Computed values

With r2SCAN, we obtain for Sc3TaN4 (R-3m) a net magnetization of 0.00 μB/atom.